Calculated properties

crystal; space group; functional; result
Y2AlCrO6; P21/c; r2SCAN+U; mean combined spin moment of each Cr atom and the polarization it induces 3 Bohr magnetons
Fr2In3; I4/mmm; DFT-r2SCAN; "interband ε_2 at 0.5 eV 3.6; interband ε_2 at 0.75 eV 11; interband ε_2 at 1 eV 12; interband ε_2 at 1.25 eV 20; interband ε_2 at 1.5 eV 31; interband ε_2 at 2 eV 21"
HfCo4Ru; F-43m; DFT-r2SCAN; computed band gap including spin-orbit coupling 0.00 eV
Ca2Ni3ZnGe4; P-4m2; DFT-r2SCAN; "interband ε_2 at 0.5 eV 66; interband ε_2 at 0.75 eV 37; interband ε_2 at 1 eV 29; interband ε_2 at 1.25 eV 20; interband ε_2 at 1.5 eV 16; interband ε_2 at 2 eV 11"